Relaxed structures from a DFT study of P at the coincidence interface of Ru(0001) with N-terminated WC-type TaN(0001)

They can include metastable forms and reference structures, such as a clean host or a free molecule. Learned potentials proposed many of the starting structures, and made any amorphous part.

A slab (N52PRu96Ta39), relaxed in r2SCAN with the first 42 atoms held:
188
Lattice="10.8172 0 0 -5.4086 9.368 0 0 0 33.39" pbc="T T F"
Ta 4.583 0.255 13.347
Ta -0.413 1.661 13.347
Ta 8.302 3.828 13.335
Ta 3.303 5.285 13.347
Ta 6.23 6.021 13.335
Ta -1.652 6.719 13.335
Ta 7.492 0.954 13.354
Ta 2.491 2.4 13.387
Ta 5.381 3.136 13.359
Ta 0.409 4.535 13.359
Ta 1.243 7.454 13.354
Ta 4.147 8.16 13.354
Ta -3.725 8.898 13.359
N -2.918 5.523 14.436
N 7.064 2.662 14.49
N -0.89 3.343 14.483
N 4.998 4.857 14.483
N -0.022 6.229 14.49
N 5.84 7.677 14.49
N -2.044 8.369 14.483
N 9.161 0.468 14.593
N 1.214 1.15 14.598
N 4.213 1.919 14.598
N 2.047 4.132 14.598
N 2.891 6.958 14.593
N 0.83 9.143 14.593
Ru 2.39 0.808 16.337
Ru 5.179 0.779 16.27
Ru 7.926 0.835 16.33
Ru -0.256 0.883 16.27
Ru 3.921 3.108 16.337
Ru 1.163 3.284 16.337
Ru 2.551 5.538 16.27
Ru 3.827 7.844 16.33
Ru 1.129 7.889 16.33
Ru 6.608 3.131 16.376
Ru -1.511 3.24 16.385
Ru 5.219 5.446 16.385
Ru -2.918 5.523 16.42
Ru -0.2 5.601 16.376
Ru -4.344 7.837 16.376
Ru -1.644 7.882 16.385
N 9.145 0.488 6.511
N 1.24 1.208 6.515
N 4.154 1.928 6.515
N 7.065 2.649 6.507
N -0.841 3.37 6.507
N 2.074 4.09 6.515
N 4.987 4.812 6.507
N -2.919 5.531 6.499
N -0.006 6.25 6.507
N 2.907 6.973 6.511
N 5.818 7.695 6.507
N -2.087 8.412 6.507
N 0.825 9.133 6.511
Ta 4.567 0.24 7.512
Ta 7.479 0.962 7.509
Ta -0.422 1.685 7.512
Ta 2.49 2.402 7.523
Ta 5.399 3.123 7.512
Ta 8.312 3.844 7.502
Ta 0.411 4.561 7.512
Ta 3.324 5.283 7.512
Ta 6.235 6.007 7.502
Ta -1.67 6.725 7.502
Ta 1.243 7.445 7.509
Ta 4.155 8.17 7.509
Ta -3.749 8.891 7.512
N 9.148 0.476 9.092
N 1.247 1.2 9.1
N 4.151 1.922 9.1
N 7.063 2.636 9.089
N -0.834 3.356 9.09
N 2.074 4.076 9.1
N 4.981 4.8 9.09
N -2.918 5.522 9.082
N 0 6.241 9.089
N 2.905 6.964 9.092
N 5.819 7.689 9.089
N -2.083 8.41 9.09
N 0.828 9.126 9.092
Ta 4.573 0.242 10.469
Ta 7.484 0.958 10.468
Ta -0.419 1.676 10.469
Ta 2.491 2.4 10.486
Ta 5.4 3.123 10.469
Ta 8.315 3.838 10.456
Ta 0.411 4.558 10.469
Ta 3.319 5.282 10.469
Ta 6.233 6.005 10.456
Ta -1.667 6.724 10.456
Ta 1.242 7.445 10.468
Ta 4.155 8.164 10.468
Ta -3.746 8.887 10.469
N -2.918 5.523 11.846
N 9.152 0.469 11.89
N 1.253 1.196 11.896
N 4.152 1.93 11.896
N 7.067 2.638 11.869
N -0.836 3.344 11.866
N 2.067 4.074 11.896
N 4.972 4.809 11.866
N -0.003 6.244 11.869
N 2.897 6.965 11.89
N 5.817 7.686 11.869
N -2.072 8.415 11.866
N 0.832 9.134 11.89
Ru 1.136 1.635 18.404
Ru 3.833 1.612 18.405
Ru 6.526 1.606 18.416
Ru 9.249 1.621 18.411
Ru -0.201 3.957 18.44
Ru 2.504 3.955 18.402
Ru 5.185 3.953 18.439
Ru 1.163 6.294 18.412
Ru 3.845 6.307 18.407
Ru -0.214 8.642 18.405
Ru 2.49 8.644 18.394
Ru -2.922 8.659 18.439
Ru 5.191 8.67 18.41
Ru 7.893 3.961 18.451
Ru -1.561 6.298 18.451
Ru 6.549 6.31 18.451
Ru -0.213 0.849 20.547
Ru 5.187 0.833 20.547
Ru 7.897 0.84 20.521
Ru 2.5 5.519 20.543
Ru 1.14 7.858 20.535
Ru 3.845 7.865 20.535
Ru 2.483 0.844 20.563
Ru -1.564 3.186 20.563
Ru 1.146 3.185 20.567
Ru 3.845 3.171 20.567
Ru 6.549 3.176 20.564
Ru -2.917 5.523 20.571
Ru -0.208 5.527 20.558
Ru 5.199 5.519 20.557
Ru -4.276 7.864 20.558
Ru -1.571 7.86 20.557
Ru 1.136 1.619 22.716
Ru 3.844 1.619 22.716
Ru 6.55 1.616 22.708
Ru 9.247 1.615 22.706
Ru -0.213 3.962 22.709
Ru 2.491 3.963 22.717
Ru 5.194 3.961 22.71
Ru 7.898 3.961 22.695
Ru -1.566 6.305 22.705
Ru 1.141 6.307 22.71
Ru 3.839 6.307 22.707
Ru 6.546 6.307 22.704
Ru -2.918 8.646 22.7
Ru -0.211 8.647 22.686
Ru 2.49 8.649 22.697
Ru 5.193 8.647 22.691
Ru -0.218 0.838 24.838
Ru 2.489 0.839 24.838
Ru 5.198 0.836 24.839
Ru 7.898 0.838 24.818
Ru -1.567 3.18 24.839
Ru 1.135 3.18 24.84
Ru 3.844 3.178 24.841
Ru 6.548 3.177 24.843
Ru -2.92 5.531 24.844
Ru -0.214 5.523 24.836
Ru 2.489 5.527 24.834
Ru 5.192 5.523 24.835
Ru -4.267 7.862 24.841
Ru -1.573 7.863 24.839
Ru 1.137 7.868 24.837
Ru 3.84 7.867 24.838
Ru 1.127 1.624 26.893
Ru 3.853 1.623 26.892
Ru 6.435 1.682 26.95
Ru 9.363 1.685 26.946
Ru 5.196 3.948 26.888
Ru -0.217 3.951 26.889
Ru 2.49 3.962 26.879
Ru 7.9 3.998 26.877
Ru -1.56 6.302 26.881
Ru 1.148 6.315 26.889
Ru 3.833 6.313 26.889
Ru 6.538 6.301 26.88
Ru 2.489 8.518 26.944
Ru -0.247 8.626 26.878
Ru 5.226 8.627 26.879
Ru -2.919 8.653 26.882
P 7.904 0.838 28.489

A slab (N52PRu96Ta39), relaxed in r2SCAN with the first 42 atoms held:
188
Lattice="10.8172 0 0 -5.4086 9.368 0 0 0 33.39" pbc="T T F"
Ta 4.583 0.255 13.347
Ta -0.413 1.661 13.347
Ta 8.302 3.828 13.335
Ta 3.303 5.285 13.347
Ta 6.23 6.021 13.335
Ta -1.652 6.719 13.335
Ta 7.492 0.954 13.354
Ta 2.491 2.4 13.387
Ta 5.381 3.136 13.359
Ta 0.409 4.535 13.359
Ta 1.243 7.454 13.354
Ta 4.147 8.16 13.354
Ta -3.725 8.898 13.359
N -2.918 5.523 14.436
N 7.064 2.662 14.49
N -0.89 3.343 14.483
N 4.998 4.857 14.483
N -0.022 6.229 14.49
N 5.84 7.677 14.49
N -2.044 8.369 14.483
N 9.161 0.468 14.593
N 1.214 1.15 14.598
N 4.213 1.919 14.598
N 2.047 4.132 14.598
N 2.891 6.958 14.593
N 0.83 9.143 14.593
Ru 2.39 0.808 16.337
Ru 5.179 0.779 16.27
Ru 7.926 0.835 16.33
Ru -0.256 0.883 16.27
Ru 3.921 3.108 16.337
Ru 1.163 3.284 16.337
Ru 2.551 5.538 16.27
Ru 3.827 7.844 16.33
Ru 1.129 7.889 16.33
Ru 6.608 3.131 16.376
Ru -1.511 3.24 16.385
Ru 5.219 5.446 16.385
Ru -2.918 5.523 16.42
Ru -0.2 5.601 16.376
Ru -4.344 7.837 16.376
Ru -1.644 7.882 16.385
N 9.145 0.488 6.51
N 1.241 1.208 6.515
N 4.154 1.928 6.515
N 7.065 2.648 6.507
N -0.841 3.37 6.507
N 2.074 4.09 6.515
N 4.987 4.812 6.507
N -2.919 5.531 6.499
N -0.006 6.25 6.507
N 2.907 6.973 6.511
N 5.818 7.695 6.507
N -2.086 8.412 6.507
N 0.825 9.133 6.511
Ta 4.567 0.24 7.512
Ta 7.479 0.962 7.509
Ta -0.422 1.685 7.512
Ta 2.49 2.402 7.523
Ta 5.399 3.123 7.512
Ta 8.312 3.844 7.501
Ta 0.411 4.561 7.512
Ta 3.324 5.283 7.512
Ta 6.235 6.008 7.501
Ta -1.67 6.725 7.501
Ta 1.243 7.444 7.509
Ta 4.155 8.17 7.509
Ta -3.749 8.891 7.512
N 9.148 0.476 9.092
N 1.248 1.2 9.099
N 4.152 1.922 9.1
N 7.064 2.636 9.089
N -0.834 3.356 9.09
N 2.074 4.076 9.1
N 4.981 4.8 9.09
N -2.918 5.522 9.081
N 0 6.241 9.089
N 2.905 6.964 9.092
N 5.819 7.689 9.089
N -2.083 8.41 9.09
N 0.829 9.126 9.092
Ta 4.573 0.242 10.469
Ta 7.484 0.959 10.468
Ta -0.419 1.676 10.469
Ta 2.491 2.4 10.486
Ta 5.4 3.123 10.469
Ta 8.315 3.838 10.456
Ta 0.411 4.558 10.469
Ta 3.319 5.282 10.469
Ta 6.233 6.005 10.456
Ta -1.667 6.724 10.456
Ta 1.243 7.445 10.468
Ta 4.155 8.164 10.467
Ta -3.746 8.887 10.469
N -2.918 5.522 11.846
N 9.152 0.469 11.89
N 1.253 1.197 11.896
N 4.152 1.93 11.896
N 7.067 2.638 11.869
N -0.836 3.344 11.866
N 2.068 4.074 11.896
N 4.972 4.809 11.866
N -0.003 6.244 11.869
N 2.897 6.965 11.89
N 5.817 7.686 11.869
N -2.072 8.415 11.866
N 0.832 9.134 11.89
Ru 1.135 1.636 18.406
Ru 3.831 1.611 18.403
Ru 6.526 1.605 18.411
Ru 9.25 1.622 18.409
Ru -0.201 3.955 18.442
Ru 2.505 3.956 18.401
Ru 5.185 3.953 18.44
Ru 1.162 6.295 18.411
Ru 3.846 6.306 18.407
Ru -0.212 8.642 18.404
Ru 2.491 8.644 18.39
Ru -2.922 8.658 18.439
Ru 5.19 8.67 18.409
Ru 7.892 3.961 18.451
Ru -1.562 6.298 18.452
Ru 6.549 6.31 18.453
Ru 5.187 0.831 20.541
Ru 7.898 0.841 20.525
Ru -0.215 0.851 20.546
Ru 2.5 5.519 20.543
Ru 1.138 7.861 20.529
Ru 3.845 7.867 20.531
Ru 2.48 0.843 20.562
Ru -1.563 3.185 20.563
Ru 1.143 3.184 20.57
Ru 3.843 3.171 20.567
Ru 6.55 3.175 20.56
Ru -2.918 5.522 20.574
Ru -0.211 5.525 20.556
Ru 5.2 5.52 20.559
Ru -4.277 7.865 20.561
Ru -1.571 7.86 20.556
Ru 1.136 1.619 22.73
Ru 3.842 1.621 22.707
Ru 6.546 1.619 22.701
Ru 9.248 1.616 22.72
Ru -0.214 3.961 22.724
Ru 2.488 3.964 22.709
Ru 5.193 3.958 22.706
Ru 7.897 3.96 22.708
Ru -1.567 6.304 22.706
Ru 1.141 6.305 22.702
Ru 3.836 6.308 22.704
Ru 6.546 6.307 22.711
Ru -2.921 8.647 22.701
Ru -0.212 8.648 22.703
Ru 2.491 8.645 22.689
Ru 5.19 8.648 22.704
Ru -0.218 0.836 24.844
Ru 2.502 0.83 24.814
Ru 5.192 0.843 24.837
Ru 7.882 0.83 24.807
Ru -1.569 3.181 24.844
Ru 1.139 3.182 24.848
Ru 3.838 3.176 24.844
Ru 6.544 3.176 24.842
Ru -2.918 5.524 24.845
Ru -0.216 5.539 24.813
Ru 2.484 5.525 24.838
Ru 5.189 5.522 24.831
Ru -4.272 7.869 24.843
Ru -1.573 7.864 24.841
Ru 1.141 7.863 24.837
Ru 3.835 7.868 24.839
Ru 3.847 1.623 26.884
Ru 6.537 1.62 26.88
Ru 9.263 1.626 26.946
Ru -0.213 3.945 26.946
Ru 2.518 3.979 26.889
Ru 5.192 3.958 26.882
Ru 7.867 3.977 26.886
Ru -1.575 6.313 26.879
Ru 1.143 6.312 26.881
Ru 3.838 6.306 26.883
Ru 6.543 6.304 26.88
Ru -2.92 8.638 26.881
Ru -0.216 8.646 26.877
Ru 2.487 8.636 26.878
Ru 5.188 8.611 26.888
Ru 1.123 1.631 26.95
P -0.229 2.4 28.679

A slab (N52PRu95Ta39), relaxed in r2SCAN with the first 42 atoms held:
187
Lattice="10.8172 0 0 -5.4086 9.368 0 0 0 33.39" pbc="T T F"
Ta 4.583 0.255 13.347
Ta -0.413 1.661 13.347
Ta 8.302 3.828 13.335
Ta 3.303 5.285 13.347
Ta 6.23 6.021 13.335
Ta -1.652 6.719 13.335
Ta 7.492 0.954 13.354
Ta 2.491 2.4 13.387
Ta 5.381 3.136 13.359
Ta 0.409 4.535 13.359
Ta 1.243 7.454 13.354
Ta 4.147 8.16 13.354
Ta -3.725 8.898 13.359
N -2.918 5.523 14.436
N 7.064 2.662 14.49
N -0.89 3.343 14.483
N 4.998 4.857 14.483
N -0.022 6.229 14.49
N 5.84 7.677 14.49
N -2.044 8.369 14.483
N 9.161 0.468 14.593
N 1.214 1.15 14.598
N 4.213 1.919 14.598
N 2.047 4.132 14.598
N 2.891 6.958 14.593
N 0.83 9.143 14.593
Ru 2.39 0.808 16.337
Ru 5.179 0.779 16.27
Ru 7.926 0.835 16.33
Ru -0.256 0.883 16.27
Ru 3.921 3.108 16.337
Ru 1.163 3.284 16.337
Ru 2.551 5.538 16.27
Ru 3.827 7.844 16.33
Ru 1.129 7.889 16.33
Ru 6.608 3.131 16.376
Ru -1.511 3.24 16.385
Ru 5.219 5.446 16.385
Ru -2.918 5.523 16.42
Ru -0.2 5.601 16.376
Ru -4.344 7.837 16.376
Ru -1.644 7.882 16.385
N 9.145 0.488 6.51
N 1.241 1.208 6.515
N 4.154 1.928 6.515
N 7.065 2.648 6.507
N -0.841 3.37 6.507
N 2.074 4.09 6.515
N 4.987 4.812 6.507
N -2.919 5.531 6.499
N -0.006 6.25 6.507
N 2.907 6.972 6.511
N 5.818 7.695 6.507
N -2.087 8.412 6.507
N 0.825 9.133 6.51
Ta 4.567 0.24 7.512
Ta 7.479 0.961 7.509
Ta -0.422 1.685 7.512
Ta 2.49 2.402 7.523
Ta 5.399 3.123 7.512
Ta 8.312 3.844 7.501
Ta 0.411 4.561 7.512
Ta 3.324 5.283 7.512
Ta 6.235 6.007 7.501
Ta -1.67 6.725 7.501
Ta 1.243 7.444 7.509
Ta 4.155 8.17 7.509
Ta -3.749 8.891 7.512
N 9.148 0.476 9.092
N 1.248 1.2 9.099
N 4.152 1.922 9.1
N 7.063 2.636 9.089
N -0.833 3.355 9.09
N 2.074 4.076 9.1
N 4.981 4.8 9.09
N -2.918 5.522 9.081
N 0 6.241 9.089
N 2.905 6.964 9.092
N 5.819 7.689 9.089
N -2.083 8.41 9.09
N 0.829 9.126 9.092
Ta 4.573 0.242 10.469
Ta 7.484 0.958 10.468
Ta -0.419 1.676 10.469
Ta 2.491 2.4 10.486
Ta 5.4 3.122 10.469
Ta 8.315 3.838 10.456
Ta 0.411 4.558 10.469
Ta 3.319 5.282 10.469
Ta 6.233 6.005 10.456
Ta -1.667 6.724 10.456
Ta 1.243 7.445 10.468
Ta 4.155 8.164 10.468
Ta -3.746 8.887 10.469
N -2.918 5.522 11.846
N 9.152 0.469 11.89
N 1.253 1.196 11.896
N 4.152 1.93 11.896
N 7.067 2.638 11.869
N -0.836 3.344 11.866
N 2.067 4.074 11.896
N 4.972 4.809 11.866
N -0.003 6.245 11.869
N 2.897 6.965 11.89
N 5.817 7.686 11.869
N -2.072 8.415 11.866
N 0.832 9.134 11.89
Ru 1.137 1.635 18.403
Ru 3.83 1.61 18.402
Ru 6.528 1.602 18.41
Ru 9.248 1.619 18.406
Ru -0.2 3.959 18.439
Ru 2.504 3.955 18.404
Ru 5.183 3.954 18.439
Ru 1.16 6.295 18.413
Ru 3.847 6.306 18.407
Ru -0.213 8.642 18.406
Ru 2.49 8.647 18.392
Ru -2.922 8.66 18.439
Ru 5.191 8.671 18.411
Ru 7.892 3.961 18.46
Ru -1.559 6.3 18.451
Ru 6.547 6.311 18.451
Ru -0.215 0.847 20.541
Ru 5.186 0.83 20.541
Ru 7.897 0.841 20.536
Ru 2.5 5.519 20.543
Ru 1.139 7.861 20.531
Ru 3.844 7.866 20.531
Ru 2.483 0.841 20.569
Ru -1.566 3.185 20.554
Ru 1.147 3.186 20.565
Ru 3.841 3.171 20.564
Ru 6.549 3.174 20.554
Ru -2.917 5.524 20.568
Ru -0.21 5.528 20.566
Ru 5.2 5.52 20.565
Ru -4.278 7.866 20.558
Ru -1.57 7.863 20.558
Ru 1.134 1.62 22.719
Ru 3.846 1.621 22.718
Ru 6.547 1.611 22.696
Ru 9.249 1.611 22.694
Ru -0.209 3.965 22.697
Ru 2.489 3.961 22.709
Ru 5.187 3.965 22.695
Ru 7.897 3.96 22.714
Ru -1.56 6.308 22.702
Ru 1.135 6.304 22.708
Ru 3.844 6.303 22.705
Ru 6.54 6.309 22.702
Ru -2.92 8.645 22.713
Ru -0.215 8.649 22.701
Ru 5.192 8.648 22.703
Ru 2.489 8.652 22.695
Ru -0.222 0.838 24.843
Ru 2.489 0.84 24.841
Ru 5.199 0.838 24.844
Ru 7.898 0.835 24.837
Ru -1.566 3.18 24.809
Ru 1.134 3.185 24.848
Ru 3.841 3.184 24.849
Ru 6.541 3.178 24.808
Ru -2.919 5.524 24.814
Ru -0.211 5.524 24.841
Ru 2.488 5.527 24.833
Ru 5.189 5.524 24.841
Ru -4.277 7.863 24.848
Ru -1.566 7.863 24.846
Ru 1.14 7.864 24.834
Ru 3.835 7.864 24.833
P 7.881 3.956 26.766
Ru 1.136 1.622 26.888
Ru 3.843 1.622 26.89
Ru 6.526 1.601 26.894
Ru 9.272 1.6 26.895
Ru -0.189 3.951 26.894
Ru 2.487 3.967 26.884
Ru 5.164 3.951 26.895
Ru -1.56 6.335 26.894
Ru 1.143 6.311 26.888
Ru 3.835 6.308 26.887
Ru 6.54 6.334 26.894
Ru -2.921 8.646 26.885
Ru -0.208 8.642 26.881
Ru 2.486 8.64 26.886
Ru 5.184 8.643 26.881

A slab (N52PRu96Ta39), relaxed in r2SCAN with the first 42 atoms held:
188
Lattice="10.8172 0 0 -5.4086 9.368 0 0 0 33.39" pbc="T T F"
Ta 4.583 0.255 13.347
Ta -0.413 1.661 13.347
Ta 8.302 3.828 13.335
Ta 3.303 5.285 13.347
Ta 6.23 6.021 13.335
Ta -1.652 6.719 13.335
Ta 7.492 0.954 13.354
Ta 2.491 2.4 13.387
Ta 5.381 3.136 13.359
Ta 0.409 4.535 13.359
Ta 1.243 7.454 13.354
Ta 4.147 8.16 13.354
Ta -3.725 8.898 13.359
N -2.918 5.523 14.436
N 7.064 2.662 14.49
N -0.89 3.343 14.483
N 4.998 4.857 14.483
N -0.022 6.229 14.49
N 5.84 7.677 14.49
N -2.044 8.369 14.483
N 9.161 0.468 14.593
N 1.214 1.15 14.598
N 4.213 1.919 14.598
N 2.047 4.132 14.598
N 2.891 6.958 14.593
N 0.83 9.143 14.593
Ru 2.39 0.808 16.337
Ru 5.179 0.779 16.27
Ru 7.926 0.835 16.33
Ru -0.256 0.883 16.27
Ru 3.921 3.108 16.337
Ru 1.163 3.284 16.337
Ru 2.551 5.538 16.27
Ru 3.827 7.844 16.33
Ru 1.129 7.889 16.33
Ru 6.608 3.131 16.376
Ru -1.511 3.24 16.385
Ru 5.219 5.446 16.385
Ru -2.918 5.523 16.42
Ru -0.2 5.601 16.376
Ru -4.344 7.837 16.376
Ru -1.644 7.882 16.385
P 2.491 8.646 5.431
N 8.959 0.304 6.372
N 2.85 7.214 6.372
N 1.072 9.05 6.372
N 1.216 1.174 6.505
N 4.188 1.909 6.505
N 7.046 2.644 6.521
N -0.895 3.312 6.479
N 2.066 4.117 6.505
N 4.973 4.876 6.479
N -2.919 5.524 6.477
N 0.002 6.225 6.52
N 5.831 7.702 6.52
N -2.014 8.382 6.478
Ta 4.595 0.248 7.538
Ta -0.424 1.656 7.539
Ta 2.49 2.401 7.518
Ta 5.349 3.16 7.484
Ta 8.315 3.844 7.48
Ta 0.403 4.497 7.485
Ta 3.303 5.297 7.539
Ta 6.237 6.003 7.482
Ta -1.672 6.722 7.481
Ta -3.689 8.911 7.482
Ta 7.453 1.048 7.601
Ta 1.182 7.374 7.6
Ta 4.246 8.147 7.601
N 9.167 0.493 9.06
N 1.244 1.217 9.099
N 4.14 1.913 9.099
N 7.071 2.635 9.113
N -0.809 3.35 9.082
N 2.089 4.072 9.099
N 4.965 4.784 9.082
N -2.917 5.523 9.077
N -0.003 6.249 9.113
N 2.91 6.94 9.061
N 5.813 7.683 9.113
N -2.09 8.435 9.081
N 0.805 9.135 9.061
Ta 4.567 0.245 10.466
Ta 7.485 0.958 10.474
Ta -0.414 1.679 10.466
Ta 2.491 2.4 10.485
Ta 5.399 3.119 10.466
Ta 8.318 3.839 10.453
Ta 0.414 4.559 10.466
Ta 3.319 5.276 10.466
Ta 6.232 6.002 10.453
Ta -1.669 6.727 10.453
Ta 1.243 7.447 10.474
Ta 4.153 8.164 10.474
Ta -3.749 8.89 10.465
N -2.918 5.523 11.843
N 9.152 0.47 11.892
N 1.252 1.195 11.896
N 4.154 1.929 11.896
N 7.068 2.639 11.87
N -0.835 3.344 11.864
N 2.067 4.076 11.896
N 4.972 4.809 11.864
N -0.005 6.245 11.87
N 2.897 6.965 11.892
N 5.818 7.684 11.87
N -2.073 8.415 11.864
N 0.832 9.134 11.892
Ru 1.137 1.636 18.403
Ru 3.831 1.612 18.403
Ru 6.528 1.605 18.411
Ru 9.248 1.622 18.406
Ru -0.2 3.959 18.439
Ru 2.505 3.957 18.403
Ru 5.186 3.954 18.439
Ru 1.162 6.296 18.411
Ru 3.846 6.308 18.406
Ru -0.213 8.643 18.406
Ru 2.491 8.647 18.39
Ru -2.921 8.66 18.439
Ru 5.191 8.672 18.411
Ru 7.893 3.962 18.452
Ru -1.561 6.3 18.452
Ru 6.549 6.311 18.452
Ru 5.188 0.835 20.542
Ru 7.898 0.843 20.529
Ru -0.215 0.851 20.541
Ru 2.501 5.521 20.542
Ru 1.139 7.864 20.53
Ru 3.846 7.869 20.53
Ru 2.483 0.844 20.565
Ru -1.565 3.189 20.558
Ru 1.147 3.188 20.566
Ru 3.845 3.174 20.566
Ru 6.551 3.178 20.559
Ru -2.917 5.525 20.572
Ru -0.21 5.531 20.559
Ru 5.201 5.523 20.559
Ru -4.275 7.868 20.559
Ru -1.569 7.864 20.558
Ru 1.138 1.623 22.712
Ru 3.844 1.624 22.712
Ru 6.548 1.621 22.706
Ru 9.251 1.62 22.703
Ru -0.212 3.966 22.706
Ru 2.491 3.968 22.712
Ru 5.194 3.966 22.706
Ru 7.899 3.964 22.711
Ru -1.563 6.309 22.711
Ru 1.141 6.311 22.706
Ru 3.84 6.311 22.702
Ru 6.546 6.31 22.71
Ru -2.917 8.652 22.706
Ru -0.209 8.652 22.703
Ru 2.491 8.65 22.693
Ru 5.192 8.651 22.706
Ru -0.216 0.844 24.835
Ru 2.49 0.845 24.841
Ru 5.195 0.844 24.835
Ru 7.899 0.843 24.835
Ru -1.565 3.185 24.838
Ru 1.138 3.186 24.841
Ru 3.842 3.186 24.841
Ru 6.545 3.185 24.839
Ru -2.919 5.528 24.841
Ru -0.213 5.528 24.839
Ru 2.49 5.529 24.835
Ru 5.192 5.527 24.838
Ru -4.272 7.872 24.839
Ru -1.566 7.872 24.838
Ru 1.139 7.872 24.835
Ru 3.84 7.87 24.835
Ru 1.14 1.627 26.888
Ru 3.842 1.627 26.887
Ru 6.55 1.624 26.884
Ru 9.252 1.624 26.884
Ru -0.212 3.968 26.884
Ru 2.491 3.967 26.887
Ru 5.195 3.966 26.883
Ru 7.9 3.966 26.882
Ru -1.564 6.311 26.882
Ru 1.14 6.313 26.884
Ru 3.843 6.31 26.884
Ru 6.546 6.31 26.882
Ru -2.919 8.653 26.884
Ru -0.212 8.652 26.884
Ru 2.491 8.652 26.882
Ru 5.193 8.651 26.884
